initial complex of SnH<sub>3</sub>Cl with BH<sub>3</sub> on the gas-phase ligand-exchange pathway to SnH<sub>4</sub> + BH<sub>2</sub>Cl, S = 0
functional: ωB97M-V//ωB97X-D3(BJ)
remark: not checked against measurements
enthalpy relative to the separated reactants at 298 K: -56.1 kJ/mol